TiNbAu in P4/nmm / GGA-PBEsol / V/N: 16.8 Å³/atom
Ag3TaSSe3 in R3m, No. 160 / r²SCAN+rVV10 / calculated largest energy gap near the Fermi level: 1.761 eV / calculated energy separation between the highest filled and lowest empty states: 1.761 eV
ordered PbSe0.75Te0.25 (110) in P4/mmm, No. 123, 12.4 Å film / HSE / calculated electronic band gap: 1.40 eV
ordered Sr2.5Ca1.5NiS6 in R32, No. 155 / optPBE-vdW (remark: doubtful: it includes the strain energy of another functional's geometry) / formation enthalpy: -1.68 eV atom⁻¹
Cu8Ni4InSn3 in I4mm, No. 107 / HSE (remark: doubtful: it relaxed to a cell whose proportions differ from the given one's by over 8%) / V/N: 13.7 Å³/atom
LaY5As3P3 in Cm, No. 8 / PET-MAD-S 1.6 (machine-learned potential) / S-wave velocity of the polycrystalline material: 3.293 km s⁻¹ / Debye temperature from elastic wave velocities: 372.7 K
NaTlO2 in I41/amd, (101) surface, 4.3 Å film / HSE / surface energy γ: 0.42 J m⁻²
Cd4Zn2S5Te in P3m1, No. 156, neutral zinc vacancy (V_Zn) (next to 4 S), 36-atom cell / r²SCAN (remark: doubtful: the moment doesn't fit the electron count, so bands are partly filled on this k-mesh) / net spin magnetization integrated over the cell: 1.04 μ_B / largest local magnetic moment (spin contribution): 0.271 μ_B